crystal, space group, functional, remark, E − E(Pmm2) [meV per atom]
CaPbSn2O6, P4/mmm, LDA, doubtful: it includes the strain energy of another functional's geometry, 27.21
rhombohedral double perovskite Ba2BiTaO6, -, PBEsol, -, -128.1